First-principles data

Q: What does r2SCAN, for the best-conducting or the mean polarisation give for LiRhIn2 [Fm-3m] (remark: above a zero of ε1 at 2.08 eV that is too damped to count)?
A: The energy ħω_pl of the lowest plasma resonance (highest-conductivity or mean polarisation) is 11.94 eV.

Task: estimate the r²SCAN result for Y3Ni2Ge3 [Cmcm].
Answer: rms Fermi velocity 4.16 10⁵ m/s

Task: estimate the r²SCAN result for CaN4 [P4/mbm].
Answer: E_f -0.34 eV atom⁻¹

Task: estimate the r²SCAN result for Sr(SCN)2 (strontium thiocyanate) [P-4m2].
Answer: total magnetic moment per atom 0.00 μB/atom

Task: estimate the r²SCAN result for LiReO4·H2O [P-1].
Answer: highest Γ-point phonon frequency without LO–TO splitting 3768 1/cm, phonon frequency ω of the strongest Raman-active mode with 700 < ω < 1400 cm⁻¹ 1017 1/cm, dS/dΩ of the strongest Raman line within 700–1400 cm⁻¹ 127.9 10⁻⁹ per cm and steradian, differential Raman cross-section per unit volume summed over all non-LO lines between 700 and 1400 cm⁻¹ 189.6 10⁻⁹ per cm and steradian and integrated intensity of the strongest Raman peak between 700 and 1400 cm⁻¹ relative to the whole spectrum 26 %

Task: estimate the r²SCAN result for Pd5ZnSe [P4/mmm].
Answer: solar absorptance of a flat surface 35 %, −Re(ε)/Im(ε) at a wavelength of 633 nm 0.44, reflectance (633 nm) 65 %, visible light transmission (VLT) at 10 nm film thickness 21 %, polarised reflectance contrast ΔR at 633 nm 2 points and mean imaginary relative permittivity ε″ due to interband transitions in the 800–2500 nm range 49.0

Q: What does r²SCAN give for Pt2Ge6Ir2S7 [Cmc2_1]?
A: The density is 7.86 g/cm3, the E_compound − E_competing phases is 22 meV per atom and the cohesive energy of the solid is 4.66 eV atom⁻¹.

Q: What does r²SCAN give for Pd6Pt9P2 [R-3]?
A: The volume per atom is 15.3 Å^3/atom.

Task: estimate the r²SCAN result for K3BF6 [Fm-3m].
Answer: calculated bandgap energy 7.48 eV

Task: estimate the GGA-PBEsol result for LaAc2Bi3Te2 [I4/mmm].
Answer: electrical resistivity of a square nanowire 8 nm wide at room temperature 54.6 μΩ-cm

Task: estimate the isotropic Eliashberg theory in r2SCAN result for Pd2CuH2 [I4/mmm].
Answer: isotropic Eliashberg Tc 4.6 K

Q: What does optB86b-vdW give for Rb2InBrCl2 [I4/mmm]?
A: The density is 3.41 g/cm3 and the E_compound − E_competing phases is 20 meV per atom.